- VTa$_{2}$C$_{3}$ (space group No. 164), neutral H$_{i}$ defect, supercell of 24 atoms: PBE maximum displacement of a host atom from its unrelaxed position 0.191 Å
- ordered Ge$_{2.5}$Si$_{0.5}$N$_{4}$ (space group No. 166), neutral O$_{i}$ defect, supercell of 28 atoms: PBE maximum displacement of a host atom from its unrelaxed position 0.632 Å